Calculated properties

K (110) deposited on HfO2 (101) (tetragonal zirconia type) by r2SCAN+rVV10 (remark: this method failed a lab check: a work of adhesion's change between two substrates) -> work of separation (WoS) 0.370 J/m2, work of adhesion (capped at twice the metal surface energy) 0.265 J/m2, wetting angle θ 0 deg